First-principles data

formula & symmetry & measured & functional & share of the lattice thermal conductivity that is tunnelling between modes at 300 K by the Boltzmann equation in r2SCAN [%] & ratio of the best direction's lattice thermal conductivity to the worst's at 300 K by the Boltzmann equation in r2SCAN & lattice thermal conductivity in its worst direction at 300 K by the Boltzmann equation in r2SCAN [W/(m K)] & mean width of the phonons, as a share of their frequency, at 300 K by the Boltzmann equation in r2SCAN [%] & mean lattice thermal conductivity at 300 K by the Boltzmann equation in r2SCAN [W/(m K)] \\
\hline
As2 Rb2 Si1 & #72 & - & Boltzmann equation in r2SCAN+rVV10 & 6.96 & 3.24 & 0.80 & 2.59 & 1.46 \\
Cu2 S3 Si1 & #36 & thermal conductivity 2.3 W/(m K) (high-temperature allotrope, polycrystal, 298 K) & Boltzmann equation in r2SCAN+rVV10 & 2.00 & 1.13 & 6.15 & 2.60 & 6.44 \\